According to r²SCAN+rVV10, monoclinic (P21/c) Hf$_{0.5}$Zr$_{0.5}$O$_{2}$ with Y on 12.5% and Ce on 6.25% of cation sites and compensating vacancies on 3.12% of O sites (fully relaxed, single Hf$_{13}$Zr$_{13}$Y$_{4}$Ce$_{2}$O$_{62}$ SQS) (remark: the monoclinic phase is strongly distorted) has an effective coordination number around Ce of 7.1, a d$_{mean}$(Ce), bond length of 2.299 angstrom, an effective coordination number around O of 3.3 and a d$_{mean}$(O), bond length of 2.147 angstrom.
At the transition-state theory on rev-vdW-DF2//r²SCAN+rVV10 level, the reaction MoCl5 → MoCl4* + Cl* at a full inhibitor layer of 1-hexyne (bound by BuCCH → C6H9* + ½ H2; 5.9 per nm²), less one molecule per cell, on clean (110) facet of Mo (surface cell area 1.54 nm², p = 10 Pa) (remark: not checked against measurements; from a constrained structure, not a true saddle; the adsorbed precursor is ionized, so this holds only at about one per cell; the inhibitors move aside, over an unknown barrier; the rate leaves out the wait in a deeper state, so may be far too fast; the top may be a constrained point on the way into the layer; with estimated vibrations) shows an E$_{a}$(from adsorbed state, 400 °C) in the Arrhenius rate law of 0.86 eV, a log10(k/s⁻¹) from the adsorbed state at 400 °C of 5.7 and a log10(r$_{fwd}$ / s⁻¹) per site at 400 °C, reverse reaction neglected of -0.2.
At the transition-state theory on r²SCAN+rVV10 level, the reaction [C2H3O2]* + Ru(tmm)(CO)3 → [C2H3O2]Ru(tmm)(CO)2* + CO (Ru(tmm)(CO)3 = tricarbonyl(trimethylenemethane)ruthenium) at a full inhibitor layer of acetic acid (bound by AcOH + OH* → C2H3O2* + H2O; 4.5 per nm²) on hydroxylated monoclinic ZrO$_{2}$ (-111) surface with a bridging OH density of 4.5 nm⁻² (surface cell area 1.33 nm², p = 10 Pa) (remark: not checked against measurements; with estimated vibrations) shows a log10(r$_{net}$ / s⁻¹) per site at 150 °C, competing reactions neglected of -17.8, a log10(r$_{net}$ / s⁻¹) per site at 250 °C, competing reactions neglected of -14.5 and a log10(r$_{net}$ / s⁻¹) per site at 350 °C, competing reactions neglected of -12.3.
At the rev-vdW-DF2 level, RhF$_{5}$(ads) → RhF$_{4}$(ads) + F(ads) on the Rh(111) surface (remark: this method missed its lab check) shows a reaction barrier measured from the adsorbed reactant of 0.43 eV.
At the PBEsol + Boltzmann transport with a constant mean free path level, cubic CdLi$_{2}$Pb [F-43m] (r2SCAN-optimized geometry) (remark: the same calculation in r2SCAN missed its lab check; the lattice has imaginary phonons at 295 K in one or more functionals) shows an apparent carrier concentration from the magnitude of the mean Hall coefficient at 295 K of 0.790 ×10²² cm⁻³ and a Hall mobility μ$_{H}$ at 295 K per nanometer of mean free path of 2.29 cm²/Vs.
According to PBEsol on HSE06 geometries, the point defect $\mathrm{Y_{In}}$ in bixbyite In$_{2}$O$_{3}$ (charge +1, spin 1/2, on the In site with 6 O at a mean 2.19 Å, about C2 symmetry, nucleus: In with 6 O at 2.16 to 2.24 Å, 2.24 Å from the atom with the most spin, mean of 2 alike) has a ¹¹⁵In nuclear quadrupole coupling constant of 145 MHz and a Voronoi spin population of the atom of -0.003 electrons.
At the a collision-limit estimate on CCSD(T)//PBE0-D3(BJ) level, the gas-phase reaction SnH(NMe2)3 → SnH(NMe2)2 + NMe2 (remark: not checked against measurements) shows a log10 of the upper limit to the high-pressure-limit rate constant (s⁻¹) at 200 °C of -7.7, a log10 of the upper limit to the high-pressure-limit rate constant (s⁻¹) at 300 °C of -2.8 and a log10 of the upper limit to the high-pressure-limit rate constant (s⁻¹) at 400 °C of 0.7.
According to r2SCAN, a Ga atom (bonded to 4 O; 3.93 Å from the defect) at an O vacancy (charge +2; the missing O was bonded to 2 In, 1 Ga and 1 Zn; nearest metals Ga at 2.2 Å, In at 2.3 Å, In at 2.6 Å, Zn at 3.7 Å and Zn at 3.7 Å) in a-InGaZnO$_{4}$ (low density, 5.53 g/cc) (remark: not checked against measurements; a learned potential made the glass; includes a lasting rearrangement of the glass; without the cell's charged background, about 0.2 eV higher per unit of positive charge; with the core hole its sign may differ) has a Ga 1s binding energy shift in the initial-state approximation, relative to the Ga mean in the pristine film of -0.30 eV and a change in the atom's initial-state Ga 1s binding energy on introducing the defect of -0.46 eV.
According to RPBE on rescaled r²SCAN geometries, a free-standing 2.32 nm thick (110) film of cubic AlRu [Pm-3m] (11 monolayers) (remark: this method missed its lab check on elements' work functions) has a work function of 4.60 eV.
At the B2GP-PLYP-D3(BJ)//ωB97X-D3(BJ) level, dissociative electron attachment to gas-phase SiF$_{2}$(NCO) yielding SiF(NCO)⁻ + F (remark: not checked against measurements) shows a reaction threshold energy from thermochemistry at 0 K of 3.89 eV.
At the PBE0-D3(BJ)//ωB97X-D3(BJ) level, the gas-phase dissociative ionization e⁻ + InMe3(OH2) → InMe3⁺ + H2O + 2 e⁻ (remark: not checked against measurements) shows a reaction threshold energy from thermochemistry at 0 K of 8.26 eV.
According to r²SCAN+rVV10, XeF$_{2}$ adsorption on AlN(0001) covered by NH$_{2}$ on 0.75 and NH$_{3}$ on 0.25 of the top Al atoms (molecular adsorption, coverage 1.00 nm⁻²) (remark: not checked against measurements; the slab has an unscreened polarization field; at best metastable, as a reacted form is lower in r2SCAN+rVV10) has an energy of adsorption, negative when adsorption is favorable of -0.33 eV.
According to PBE0-D3(BJ)//ωB97X-D3(BJ), the gas-phase dissociative electron attachment e⁻ + Ta(NEt2)3 → Ta(NEt2)2⁻ + NEt2 (remark: not checked against measurements; a ground state's spin is unsure) has a reaction threshold energy from thermochemistry at 0 K of 3.41 eV.
According to r2SCAN, orthorhombic CaCd$_{2}$ [Imma] (crystal structure from r²SCAN, cell edges a, b, c in order of increasing length) has a specific Sharvin conductance, (111) plane of 0.503 ×10¹⁵ S/m².
According to HSE06 on r²SCAN geometries, an O atom (bonded to 1 In and 2 Zn; to 1 In and 3 Zn without the defect; 2.52 Å from the defect) at an O vacancy holding one H (charge +1; as H on metal; the missing O was bonded to 2 In and 2 Zn; nearest metals In at 1.9 Å, Zn at 2.5 Å, In at 2.6 Å, Zn at 3.0 Å and Zn at 3.4 Å) in amorphous multicomponent oxide with In, Ga and Zn cations in a mole ratio of 1:1:2 (remark: such values missed their lab check; a learned potential made the glass) has a NQCC C_Q for ¹⁷O of 3.92 MHz.
At the ωB97X-D3(BJ) level, gaseous CF3CHO⁻ (doublet, anion of: trifluoroacetaldehyde) shows a shortest carbon–fluorine bond length of 1.370 angstrom, a longest bonded C–F distance of 1.402 angstrom, a C–C interatomic distance of 1.467 angstrom, a C–H bond length of 1.101 angstrom and a C–O bond length of 1.284 angstrom.
At the r²SCAN on HSE06 geometries level, the $\mathrm{Fe_{i}}$-$\mathrm{H_{i}}$ complex in diamond cubic Si [Fd-3m] (charge +1, spin 1, about Cs symmetry, nucleus: Si with 4 Si at 2.35 to 2.38 Å and 1 Fe at 2.83 Å, 2.83 Å from the atom with the most spin, mean of 2 alike) shows a Voronoi spin population of the atom of -0.010 electrons.
According to optB88-vdW//rev-vdW-DF2, the reaction Hacac* → acac* + H* on Al/Co-terminated CoAl(110) (Hacac: acetylacetone (enol), acac: acetylacetonate) (remark: the same calculation in rev-vdW-DF2 missed its lab check) has a reaction barrier measured from the adsorbed reactant of 0.25 eV and an apparent activation barrier, referenced to the gas-phase reactant of -1.25 eV.
According to RPBE, H$_{2}$S on clean ZrN(100) (molecular adsorption, coverage 0.73 nm⁻²) (remark: the same calculation in r2SCAN+rVV10 missed its lab check; the program warned about an electronic state; at best metastable, as a reacted form is lower in r2SCAN+rVV10) has an energy of adsorption, negative when adsorption is favorable of -0.18 eV.
At the transition-state theory on PBE0-D3(BJ) level, the gas-phase reaction NbEt5 + H2O → NbEt4(OH) + C2H6 (remark: not checked against measurements; the barrier from the reactants' complex may be much higher) shows a base-10 logarithm of the per-molecule reaction rate in s⁻¹ at 200 °C and p(co-reactant) = 100 Pa of -0.3, a base-10 logarithm of the per-molecule reaction rate in s⁻¹ at 300 °C and p(co-reactant) = 100 Pa of 0.1 and a base-10 logarithm of the per-molecule reaction rate in s⁻¹ at 400 °C and p(co-reactant) = 100 Pa of 0.4.
According to LAK on r²SCAN geometries, a Zn atom (bonded to 4 O; 3.89 Å from the defect) at an O vacancy holding one H (charge +1; as H on metal; the missing O was bonded to 4 Zn; nearest metals Zn at 2.0 Å, Zn at 2.1 Å, Zn at 2.2 Å, Zn at 2.6 Å and Zn at 3.6 Å) in a-InZnO (In:Zn = 1:5) (remark: such values missed their lab check; a learned potential made the glass; includes a lasting rearrangement of the glass) has a ⁶⁷Zn quadrupole coupling C_Q (eQV_zz/h) of -24.1 MHz.
According to r2SCAN, wurtzite ZnO with Cd on 41.7% of the cation sites (stress-free, one quasi-random Zn28Cd20O48 cell) (remark: the same calculation in r2SCAN+rVV10 missed its lab check; the gap is narrow, which makes responses unsure) has an electronic dielectric constant in the basal plane of 5.47 and an electronic dielectric constant along [0001] of 5.44.
At the ωB97X-D3(BJ) level, the ligand-exchange pathway from HfCl$_{4}$ + BH$_{3}$ to HfHCl$_{3}$ + BH$_{2}$Cl in the gas phase shows a length of the first reactant's hafnium–chlorine bond undergoing reaction of 2.31 angstrom, a Mayer bond order (MBO) of the reactive Hf–Cl bond in the first reactant of 1.17, an atomic charge of Hf in the first reactant from Hirshfeld population analysis of 0.66 e, a r(B-H) for the reacting bond of reactant 2 of 1.20 angstrom, a Mayer bond order in reactant 2 of the B–H bond involved in the reaction of 0.98 and a Hirshfeld (stockholder) charge of boron in the second reactant of 0.18 e.
At the LDA level, wurtzite-type AlN with scandium substituted on 16.7% of the cation sites ((0001)-oriented film at 0% biaxial strain, single Al$_{40}$Sc$_{8}$N$_{48}$ special quasirandom structure) (remark: the same calculation in HSE06 missed its lab check) shows a calculated band gap (counting any defect levels) of 3.73 eV.
According to HSE06, Cl substitutional at the Se site of freestanding single-layer 2H-MoSe$_{2}$ (remark: a charge is only barely stable; such values missed their lab check) has a (0/-) level relative to the valence band maximum of 1.96 eV, a (0/-) level's depth below the conduction band minimum of 0.02 eV and a vacuum-referenced (0/-1) charge transition level of -3.77 eV.
According to HSE06 (relaxed in HSE06), one N atom replacing one O atom in amorphous In-Ga oxide (In:Ga atomic ratio 1:5) (at the position of a host O atom formerly bound to Ga (1.80 Å), Ga (1.85 Å) and Ga (1.95 Å)) (remark: a learned potential made the glass; not checked against measurements, and a related check on crystals missed; one site in one model) has an effective U of the defect of 1.07 eV.
According to r²SCAN+rVV10//rev-vdW-DF2, the surface reaction ZnCl(ads) + H(ads) → Zn(ads) + HCl(ads) on Ni(111) (remark: the same calculation in rev-vdW-DF2 missed its lab check; no saddle was found on the path) has a peak energy of the proposed reaction pathway with respect to the separately adsorbed reactants of 1.86 eV.
According to r²SCAN-D4//ωB97X-D3(BJ), the gas-phase dissociative ionization e⁻ + Ru(allyl)Cl(CO) → RuCl(CO) + allyl⁺ + 2 e⁻ (remark: not checked against measurements; a ground state's spin is unsure) has a reaction threshold energy from thermochemistry at 0 K of 11.64 eV.
At the r2SCAN level, an O atom (bonded to 3 In; 3.03 Å from the defect) at an O vacancy holding one H (charge +1; as H on metal; the missing O was bonded to 3 In and 1 Ga; nearest metals In at 2.0 Å, Ga at 2.0 Å, In at 2.7 Å, In at 3.3 Å and Ga at 3.6 Å) in amorphous multicomponent oxide with In, Ga and Zn cations in a mole ratio of 2:1:1 (remark: not checked against measurements; a learned potential made the glass; without the cell's charged background, about 0.2 eV higher per unit of positive charge; with the core hole its sign may differ) shows an O 1s binding energy shift in the initial-state approximation, relative to the O mean in the pristine film of -0.27 eV and a change in the atom's initial-state O 1s binding energy on introducing the defect of 0.25 eV.
At the HSE06 on r²SCAN+rVV10 geometries level, wurtzite-type GaN with lanthanum substituted on 8.33% of the cation sites (zero stress, one Ga$_{44}$La$_{4}$N$_{48}$ SQS supercell, coherent switching path through the planar layered-hexagonal structure) shows a calculated band gap (at the transition state) of 2.45 eV.
At the ωB97X-D3(BJ) level, gaseous RuCp(allyl)(CO)⁺ (doublet, cation of: (allyl)(carbonyl)(cyclopentadienyl)ruthenium) shows a shortest center-to-ligand Ru-C distance of 1.933 angstrom, a longest Ru–C distance from the central atom to a ligand of 2.263 angstrom, an angle between the Ru–C bond and the Ru–Cp centroid vector of 124 °, a C-Ru-allyl angle of 97 degrees and a Cp-Ru-allyl angle of 134 degrees.
According to PBEsol, a single In atom adsorbed on Ru(0001) (remark: the same calculation in r2SCAN+rVV10 missed its lab check on barriers) has a lowest hopping diffusion barrier of 0.078 eV.